Calculated properties

r²SCAN+rVV10 predicts that the reaction Si3H8(g) → SiH(SiH3)2* + H* (dissociative adsorption) at two bonded surface atoms (bare Si and bare Si) on otherwise H-covered Si(110) (1.25 nm² cell) has a zero-point correction to the activation barrier (from the adsorbed state) of -0.02 eV, a zero-point correction to the transition-state energy (relative to the separated reactants) of 0.00 eV, a zero-point correction to the adsorption energy before reaction of 0.03 eV and a zero-point correction to the reaction energy (from the separated reactants to the product) of 0.07 eV.
r²SCAN+rVV10 predicts that the reaction C2H2(g) → C2H2* (addition to dangling bonds; one C atom bonds to each site) at the two atoms of one dimer (bare Ge and bare Ge) on clean Si(001) 2×1 (cell cross-section 2.36 nm² parallel to the surface) has a zero-point correction to the activation barrier (from the adsorbed state) of -0.01 eV, a zero-point correction to the transition-state energy (relative to the separated reactants) of 0.01 eV, a zero-point correction to the adsorption energy before reaction of 0.03 eV and a zero-point correction to the reaction energy (from the separated reactants to the product) of 0.13 eV.
r²SCAN+rVV10 predicts that the reaction Sn (second layer) + Si (top layer) → Sn (top layer) + Si (second layer) (direct exchange between the top two layers; the two bonded atoms swap places directly, with no adatom or vacancy to help) on clean Si(001)-(2×1) under −3.0% biaxial strain (cell cross-section 2.22 nm² parallel to the surface) has a zero-point correction to the activation barrier of -0.02 eV and a zero-point correction to the reaction energy of 0.01 eV.
r²SCAN+rVV10 gives the reaction O-WF5* + H2O2 → O-WF4(OOH)* + HF (co-reactant's ligand exchange; following O-H* + WF6 → O-WF5* + HF; the grafted W is bonded to one O of the surface) on α-cristobalite SiO₂(101) with 4.9 single Si-OH groups per nm² (cell cross-section 1.63 nm² parallel to the surface) a zero-point correction to the activation barrier (from the adsorbed state) of -0.06 eV, a zero-point correction to the transition-state energy (relative to the separated reactants) of 0.02 eV, a zero-point correction to the adsorption energy before reaction of 0.08 eV and a zero-point correction to the reaction energy (from the separated reactants to the separated products) of -0.04 eV.
r²SCAN+rVV10 predicts that the reaction SiH4(g) + H* → SiH3* + H2(g) (exchange with a surface group; the molecule's H atom bonds to the surface group's H atom, and the rest of the molecule stays on the surface) at a surface Al atom on H-terminated AlN(0001) (θ_H = 0.75 ML, cell area 1.00 nm²) has a zero-point correction to the activation barrier (from the adsorbed state) of -0.05 eV, a zero-point correction to the transition-state energy (relative to the separated reactants) of 0.00 eV, a zero-point correction to the adsorption energy before reaction of 0.05 eV and a zero-point correction to the reaction energy (from the separated reactants to the separated products) of -0.08 eV.
r²SCAN+rVV10 gives the reaction H2(g) → H* + H* (dissociative adsorption; H goes to the N rest atom and H to the Ga adatom) at an adatom and the nearest rest atom (bare Ga and bare N) on clean GaN(0001̄)-(2×2) surface with Ga adatoms (cell cross-section 1.05 nm² parallel to the surface) a zero-point correction to the activation barrier (from the adsorbed state) of -0.01 eV, a zero-point correction to the transition-state energy (relative to the separated reactants) of 0.07 eV, a zero-point correction to the adsorption energy before reaction of 0.08 eV and a zero-point correction to the reaction energy (from the separated reactants to the product) of 0.24 eV.
r²SCAN+rVV10 gives the reaction N-H* + Ru(EtCp)2 → N-Ru(EtCp)* + EtCpH (first ligand exchange) on β-Si₃N₄(0001) surface with 6.0 NH₂/nm² and 6.0 NH/nm² (cell cross-section 1.50 nm² parallel to the surface) a zero-point correction to the activation barrier (from the adsorbed state) of -0.15 eV, a zero-point correction to the transition-state energy (relative to the separated reactants) of -0.14 eV, a zero-point correction to the adsorption energy before reaction of 0.01 eV and a zero-point correction to the reaction energy (from the separated reactants to the separated products) of -0.04 eV.
r²SCAN+rVV10 predicts that the ligand transfer F* + GaCl3 → Cl* + GaFCl2, which hands Cl to a top Zn atom (originally bonded to 4 F and 1 O) on F-terminated wurtzite ZnO(101̄0) with 11.9 F/nm² (simulation cell with a 1.34 nm² cross-section parallel to the surface) (remark: the surface is metastable, as it has a lower form) has a zero-point correction to the activation barrier (from the adsorbed state) of -0.01 eV, a zero-point correction to the transition-state energy (relative to the separated reactants) of 0.03 eV and a zero-point correction to the adsorption energy before reaction of 0.05 eV.